Computed values

crystal & functional & remark & activation energy for migration of the Fe interstitial or interstitialcy along [001] [eV] \\
\hline
intergranular diffusion of Fe along the Σ5 (210)[001] symmetrical tilt boundary in fcc Cu & RPBE & the same calculation in r2SCAN missed its lab check & 0.66 \\